First-principles data

CCSD(T)//ωB97X-D3(BJ) predicts that gaseous MoO(OMe)2 (name: dimethoxooxomolybdenum) (remark: not checked against measurements; a ground state's spin is unsure) has an IP_vert of 7.26 eV, an adiabatic ionization energy (AIE) of 7.19 eV, an EA_v of 0.30 eV and an AEA of 1.02 eV.

PBE0-D3(BJ)//ωB97X-D3(BJ) gives gaseous BBr3(OMe2) (name: tribromo(dimethyl ether)boron) (remark: not checked against measurements) an IP_vert of 9.12 eV, an adiabatic ionization energy (AIE) of 8.86 eV, an adiabatic EA (anion relaxes to weakly associated fragments) of 2.03 eV and an anion vertical detachment energy (anion consists of loosely bound fragments) of 4.80 eV.

PBE0-D3(BJ)//ωB97X-D3(BJ) predicts that gaseous MoSCl4 (name: tetrachlorosulfidomolybdenum) (remark: not checked against measurements) has an IP_vert of 10.35 eV, an adiabatic ionization potential with rearrangement of the cation of 8.90 eV, an EA_v of 3.79 eV, an AEA of 4.03 eV and a VDE (anion) of 4.15 eV.

r²SCAN-D4//ωB97X-D3(BJ) predicts that gaseous ReOCl2 (name: dichlorooxorhenium) (remark: not checked against measurements) has an IP_vert of 8.89 eV, an EA_v of 1.60 eV, an AEA of 1.73 eV and a VDE (anion) of 1.84 eV.